Simulation summary

Formula & Space group & System & Method & Remark & Result \\
\hline
MgO & Fm-3m & Sc on Mg's site next to a vacancy of Mg, charge +1, spin 1, about C2v symmetry, nucleus: O with 6 Mg at 2.06 to 2.13 Å, 2.94 Å from the atom with the most spin, mean of 2 alike & DD-PBE0 on HSE06 geometries & HSE06, which gave the structure, may spread the hole too far & Fermi contact hyperfine coupling a_iso of ¹⁷O -1.03 MHz; anisotropic ¹⁷O hyperfine coupling constant b (A∥ = a + 2b) -2.16 MHz; ¹⁷O quadrupolar coupling constant CQ -0.65 MHz; net unpaired spin inside the atomic Voronoi polyhedron 0.022 electrons \\
wurtzite aluminium nitride & - & nearest-neighbor V_N–C_N pair, q = +3, point group Cs & PBEsol at r2SCAN's lattice & - & ⟨d(C–Al)⟩ over 2 Al neighbors of the defect C 1.911 angstrom \\
hydroxylated monoclinic HfO2(-111), with 2.3 terminal OH and 2.3 bridging OH per nm² & - & band of the torsion of OH bonded to Hf (one mode per cell) at the reacting site before the step O-H* + ZrCl4 → O-ZrCl3* + HCl, 1.3 nm² cell & r2SCAN+rVV10 & - & proportion of the band due to the named motion 61 % \\
ScBr₃···CH₃CH₂OH precursor complex on the gas-phase protolysis pathway to Sc(CH₃CH₂O)Br₂ + HBr & - & singlet spin state & PW6B95-D3(BJ)//ωB97X-D3(BJ) & not checked against measurements & relative enthalpy ΔH at 298 K (isolated reactants taken as zero) -143.5 kJ mol⁻¹ \\
bare (112̄0) face of 4H-SiC & - & P atom (in PH2; bonded to 2 H, and to C of the surface) of reacted PH3 (split into PH2 (on C) and H (on Si)), adsorbate coverage of 0.93 per nm² & HSE06 ΔSCF on r2SCAN+rVV10 geometries & not checked against measurements; other products may be lower & P 2p3/2 core-level shift with respect to P bound to 3 H atoms in gaseous PH₃ -0.39 eV \\
pristine Co(0001) & - & ordered monolayer of the phosphonic acid C18H39O3P (R-PO(OH)2 → RPO3* + H2, R = octadecyl), areal density 3.17 nm⁻², 1-molecule supercell & rev-vdW-DF2 & this kind of calculation missed its lab check; such tilts were far too large & chain tilt angle from the surface normal 59 degrees \\
amorphous SiO2 with 4.1 OH per nm² & - & reaction O-H* + O-Si(OH)3* → (O)2Si(OH)2* + H2O (condensation; following O-H* + SiCl4 → O-SiCl3* + HCl and then O-SiCl3* + H2O → O-SiCl2(OH)* + HCl and then O-SiCl2(OH)* + H2O → O-SiCl(OH)2* + HCl and then O-SiCl(OH)2* + H2O → O-Si(OH)3* + HCl; the grafted Si is bonded to one O of the surface), 1.45 nm² cell & r2SCAN+rVV10 & not checked against measurements; one patch of a glass that a learned potential made & energy barrier 1.05 eV; reverse barrier from the adsorbed products 0.78 eV \\
an α-In2Se3-type monolayer of In2SSe2 (S-In-Se-In-Se from the bottom) & - & the polar form is the one with its fourfold metal below, in a form with sixfold metals and the middle anion centred (AbCaB), on the polar form's lattice & DFT (LDA) & not checked against measurements & energy relative to the polar phase -19.19 meV per 5-atom cell \\
LaF₃(0001) slab & - & ligand transfer F* + TiCl4 → Cl* + TiFCl3, which hands Cl to a top La atom (originally bonded to 9 F; already with 2 Cl in place of as many F), simulation cell with a 1.33 nm² cross-section parallel to the surface & r2SCAN+rVV10 & this method missed its lab check on barriers; a higher saddle may lie on the way; other bonds change too & activation energy from the adsorbed state 0.32 eV; transition-state energy relative to the separated reactants -0.94 eV; reverse barrier from the adsorbed products 0.70 eV; overall barrier including desorption (largest rise from any state to a later one) 1.38 eV \\
H-covered Si(110) with one adatom bound to each topmost Si & - & etch step (*Si)(*SiH)2SiH + Cl2(g) → (*Si)(*SiH)SiHCl + *SiHCl (Cl2 breaking the Si-Si chain bond), computational cell spanning 1.25 nm² in the surface plane & rev-vdW-DF2//r2SCAN+rVV10 & not checked against measurements & energy of the product state with respect to the non-interacting reactants -1.94 eV; net energy change from non-interacting reactants to product at the preferred site among those tested -2.37 eV \\
Ru₆₅Ti₃₅ as a non-crystalline solid & - & structure obtained by quenching the liquid & r2SCAN on PBEsol geometries & one sample is partly crystalline; a learned potential made the glass & approximate Ru share of the PDOS at EF 75 %; approximate Ti share of the PDOS at EF 25 % \\
one F atom on free-standing monolayer h-BN with a four-atom hole (one N and its three neighbours) whose 6 rim atoms each carry one H & - & - & r2SCAN+rVV10 & barely checked against measurements & E_ads at the preferred site (vs. isolated atom, > 0 if bound) 2.05 eV; ΔE relative to ½ F₂, deepest site -1.21 eV; ΔE_trap at the deepest site (relative to a pristine-sheet adatom, negative if trapped) -0.42 eV \\
palladium monosilicide & Pnma, no. 62 & MnP prototype, b < a < c setting, [001] tensile loading, other stresses relaxed to zero & RPBE & - & true stress σ at a tensile strain of 15% 9.76 GPa; true stress σ at a tensile strain of 16.2% 9.60 GPa; true stress σ at a tensile strain of 17.5% 9.39 GPa \\
reaction Pt(CH₂CHCH₂)₂* → Pt(CH₂CHCH₂)(CH₂CHCH)* + H* on Si-terminated PtSi(011) (axes b < a < c) precovered with 5.7 I per nm² & - & 1.58 nm² of surface per periodic cell & RPBE//rev-vdW-DF2 & only an estimate, as no saddle converged & ETS − E(gas-phase reactant) 3.62 eV; ΔETS relative to the clean surface (gas-phase reference for both) 5.09 eV \\
pristine Pt(111) & - & C atom (in C12H9Co2O6; bonded to 2 C, and to 2 Pt of the surface) of reacted dicobalt hexacarbonyl tert-butylacetylene (split into C12H9Co2O6 (on Pt) and H (on Pt)), adsorbate coverage of 0.94 per nm² & PBEsol ΔSCF on r2SCAN+rVV10 geometries & its lab check passed, but had no case like this; other products may be lower & C 1s BE (vs. EF, one-point calibration to experiment) 284.12 eV \\
a Si dangling bond (backed by two O and one Si) near the interface of SiO2 on Si0.75Ge0.25(110) strained to Si & - & 1.4 Å into the amorphous SiO2 from interface 1, total charge 0, reaction: Si-F + H2O → Si-OH + HF & DFT (r2SCAN) & one path at one site in one model; an end point may not be fully relaxed; more than one step, with one saddle converged; not checked against measurements & energy of the transition state with respect to a lone neutral passivated site and a free H₂O molecule 1.09 eV \\